{"formula": "hexagonal La₂O₃", "case": "Al–Y defect pair (Al_{La}–Y_{La}), charge +1, spin 1/2, about C1 symmetry, nucleus: La with 7 O at 2.37 to 2.87 Å, 2.58 Å from the atom with the most spin", "xc": "HSE06", "remark": "a lower, rearranged state exists; the isotropic part lacks core polarization", "smallest-magnitude principal value of the ¹³⁹La hyperfine tensor [MHz]": -14.9, "principal ¹³⁹La hyperfine coupling of second-largest magnitude [MHz]": -16.2, "¹³⁹La A-tensor principal component (largest in magnitude) [MHz]": -20.1}